compound & symmetry & case & theory & lowest optical phonon at the zone centre (negative if imaginary) [cm⁻¹] \\
\hline
SrAlAuS3 & Cmcm, no. 63 & - & MACE-MPA-0 (machine-learned potential) & -116.7 \\
InAl3As2Sb2 & R3m, no. 160 & +3% biaxial strain in the (0001) plane & HSE & 43.82 \\